Calculated properties

Formula; Space group; Case; Method; Remark; Result
rutile TiO2; -; -3% biaxial strain in the (110) plane; PBEsol; -; "energy relative to the unstrained cell 39.06 meV/atom; mean in-plane stress, positive in tension -21.50 GPa"
Tl3AsSe2S; Cm; +2.25% biaxial strain in the (001) plane; rSCAN; -; "energy relative to the unstrained cell 1.414 meV/atom; mean in-plane stress, positive in tension 0.393 GPa"
FeGe2; Fmmm; +2% biaxial strain in the (001) plane, other dimensions held; CHGNet 0.3.0 (machine-learned potential); -; "energy relative to the unstrained cell 6.212 meV/atom; mean in-plane stress, positive in tension 3.349 GPa"
GaAlNP; #156; -2.4% uniaxial strain along [11-20]; PBEsol; -; "energy relative to the unstrained cell 3.475 meV/atom; uniaxial stress, positive in tension -3.183 GPa"
Pt3NiGeSi3; #6; +2.25% shear strain between [001] and [010]; MACE-MPA-0 (machine-learned potential); -; "energy relative to the unstrained cell 1.476 meV/atom; shear stress 1.404 GPa"
AgNiCu2Al4; Pmmm; +3% biaxial strain in the (001) plane; PET-OMat-S (machine-learned potential); -; "energy relative to the unstrained cell 3.711 meV/atom; mean in-plane stress, positive in tension 1.313 GPa"
Zr4CAs4; #139; +4.5% biaxial strain in the (001) plane, other dimensions held; PBEsol; -; "energy relative to the unstrained cell 63.09 meV/atom; mean in-plane stress, positive in tension 8.058 GPa"
TiSnSe4; -; sheet, +3.2% biaxial strain in its plane; SevenNet-l3i5 (machine-learned potential); -; "energy relative to the unstrained cell 14.39 meV/atom; mean in-plane stress, positive in tension 1.629 N/m"
Hf3SnO8; #38; +1.5% uniaxial strain along [001]; PBE; -; "energy relative to the unstrained cell 1.559 meV/atom; uniaxial stress, positive in tension 3.192 GPa"
ordered Si1.5Ge1.5N4; #6; +2.4% biaxial strain in the (001) plane, other dimensions held; PBE; doubtful; energy relative to the unstrained cell 18.66 meV/atom
ordered Ta0.5Nb0.5N; #25; +3% biaxial strain in the (001) plane; PET-OMat-S (machine-learned potential); -; "energy relative to the unstrained cell 42.42 meV/atom; mean in-plane stress, positive in tension 19.34 GPa"
PtPd2NiSi4; Pm; +1% biaxial strain in the (010) plane; SevenNet-0 (machine-learned potential); -; "energy relative to the unstrained cell 0.656 meV/atom; mean in-plane stress, positive in tension 0.735 GPa"
tetragonal BaFe2As2; #139; +1% biaxial strain in the (001) plane; PET-OMAD-S (machine-learned potential); -; "energy relative to the unstrained cell 2.232 meV/atom; mean in-plane stress, positive in tension 1.554 GPa"
C15 TiCo2; -; -1.5% uniaxial strain along [001]; SevenNet-0 (machine-learned potential); -; "energy relative to the unstrained cell 0.980 meV/atom; uniaxial stress, positive in tension -1.713 GPa"
rock-salt NiO; -; -2% biaxial strain in the (001) plane; rigid-ion Morse (force field); not the ground state; "energy relative to the unstrained cell 9.744 meV/atom; mean in-plane stress, positive in tension -8.971 GPa"
Pt2Mo-type MoNi2; -; +2% biaxial strain in the (001) plane, other dimensions held; PET-MAD-S 1.6 (machine-learned potential); -; "energy relative to the unstrained cell 15.09 meV/atom; mean in-plane stress, positive in tension 9.556 GPa"